DFT results

HSE06+D3 predicts that WSI (F-43m, no. 216) has a net magnetic moment μ of 0.00 μB/atom.

r2SCAN+rVV10 gives LaSn2O3I (Pmma, no. 51) a net magnetic moment μ of 0.00 μB/atom.

r2SCAN+rVV10 predicts that Ba2CuO2I (C2/m) has a net magnetic moment μ of 0.00 μB/atom.

r²SCAN predicts that FeCoAs (P-62m, no. 189) has a net magnetic moment μ of 0.00 μB/atom.